LAK gives a neutral silicon vacancy (7-fold site) in NiSi$_4$Ti (space group R$\bar{3}$m, #166) (24-atom supercell, referenced to the pure elements) (remark: doubtful: it includes the strain energy of another functional's geometry) a ΔE$_f$ of 1.42 eV.

LDA predicts that a lead substitutional on indium in β-InSe (Pb doping level: 6.25%) (remark: doubtful: the moment doesn't fit the electron count, so bands are partly filled on this k-mesh) has a total spin moment m$_s$ of the cell of 0.538 μB and a maximum site-projected spin moment of 0.108 μB.

PBE predicts that the (001) surface of Ni (space group Fm-3m) (8.8 Å film) has a mean nearest-neighbour distance of 2.451 Å, an extent of the slab's atomic coordinates along the surface normal of 6.938 Å and a minimum interatomic distance of 2.442 Å.

WC predicts that the ordered Ge$_{0.5}$Sn$_{0.5}$C(11$\bar{2}$0) surface (space group R3m, #160) (t$_{film}$ = 6.8 Å) has a near-Fermi-level density of states (DOS, window half-width ≈ 0.2 eV) of 0.179 states/eV per atom.

HSE06@PBE gives the As$_2$Cd$_2$Sr(10$\bar{1}$1) surface (space group P$\bar{3}$m1, #164) (t$_{film}$ = 3.4 Å) a valence band maximum below the vacuum level of 4.24 eV.

PBEsol gives a (110) film of In (about 15 Å thick, with Al for the outermost In) a work function Φ of 4.27 eV.

PBE gives a neutral Sn vacancy in Ge7Sn (space group P3m1) (under +3% of biaxial strain in the (0001) plane, 32-atom cell) an avg. 1NN radial relaxation around the defect (+ outward, − inward) of -0.190 Å and a max. displacement of host atoms of 0.293 Å.

GFN1-xTB (tight binding) predicts that neutral antisite germanium on the silicon sublattice (next to 4 Si) in GeSi$_2$ (space group Imm2, #44) (simulation box of 30 atoms) has a calculated largest spacing between adjacent energy levels near the Fermi level of 0.343 eV and a calculated energy gap between occupied and unoccupied states of 0.343 eV.